DFT results

1. HfFe4P2 (No. 136): r2SCAN largest atomic moment 2.42 μB, magnetisation 1.21 T, size of the spin polarisation at Fermi level 44 %, lead of parallel spins over the best other order 40 meV per magnetic atom
2. ErFeZn2 (P-3m1): r2SCAN (remark: 4f moments left out) largest atomic moment 2.94 μB, magnetisation 0.46 T, size of the spin polarisation at Fermi level 21 %
3. CuNi4Se5 (No. 139): r2SCAN+rVV10 largest atomic moment 0.62 μB, magnetisation 0.00 T, size of the spin polarisation at Fermi level 0.00 %, lead of parallel spins over the best other order -6 meV per magnetic atom
4. Sr5CoP4 (Cmc21): r2SCAN largest atomic moment 1.97 μB, magnetisation 0.00 T, size of the spin polarisation at Fermi level 0.00 %, lead of parallel spins over the best other order -21 meV per magnetic atom
5. LaTiO3 (P4/mbm): r2SCAN+U largest atomic moment 0.60 μB, magnetisation 0.00 T, lead of parallel spins over the best other order -68.2 meV per magnetic atom [measured: LaTiO3 (Pnma): ordered moment = 0.45 μB (for Ti, 10 K, G-type antiferromagnet, powder neutron diffraction); LaTiO3 (phase not stated): saturation moment per atom = 0.0014 μB (polycrystal, 4.2 K, weak ferromagnet, approximate value)]
6. Cu15Fe3Sc16AlTiO38N (No. 143): r2SCAN+U (remark: the magnetic order is undecided) largest atomic moment 3.75 μB, magnetisation 0.06 T, lead of parallel spins over the best other order -336 meV per magnetic atom
7. Cu2ZrRuO6 (No. 10): r2SCAN largest atomic moment 0.80 μB, magnetisation 0.04 T, size of the spin polarisation at Fermi level 17 %
8. CoAlCrBSe6 (No. 12): r2SCAN+rVV10 (remark: the magnetic order is undecided) largest atomic moment 2.73 μB, lead of parallel spins over the best other order -2.4 meV per magnetic atom